{"formula": "AlN(10-10) with 1 ML of OH on Al and 1 ML of H on N (1 ML = one per top-layer atom of that element)", "case": "surface Al atom (bonded to 3 N and O, and to F of the adsorbate; 1.6 Å below the adsorbate-free surface's top heavy atom) beside intact adsorbed WF6, coverage 1.08 × 10¹⁴ cm⁻²", "xc": "PBEsol ΔSCF on r2SCAN+rVV10 geometries", "remark": "its lab check passed, but had no case like this; the surface is metastable, as it has a lower form; partly dissociated, with a bond stretched by over 18%; at best metastable, as a reacted form is lower; a bond of the surface opens", "aluminum 2p3/2 core-electron binding energy shift (ΔCEBE) from the same level in the substrate [eV]": 0.83}